Computed values

ZnO, oxygen–zinc divacancy (V_O–V_Zn), charge +1, spin 1/2, about C1 symmetry, nucleus: Zn with 4 O at 1.93 to 2.00 Å, 2.0 Å from the atom with the most spin, the higher in isotropic coupling's size of 2 such by r²SCAN on HSE06 geometries (remark: the isotropic part lacks core polarization) → ⁶⁷Zn isotropic hyperfine interaction A_iso -18.3 MHz, ⁶⁷Zn anisotropic hyperfine constant b (A∥ = a + 2b) 2.74 MHz
InGaZnO4 (P2/m), Zn on Ga's site next to Zn on Ga's site, Ga and Zn ordered in rows, charge +1, spin 3/2, about Cs symmetry, nucleus: Zn with 4 O at 1.95 to 2.00 Å, part of the defect, 2.52 Å from the atom with the most spin by HSE06 (remark: the isotropic part lacks core polarization) → ⁶⁷Zn isotropic hyperfine interaction A_iso -7.80 MHz, ⁶⁷Zn anisotropic hyperfine constant b (A∥ = a + 2b) 0.64 MHz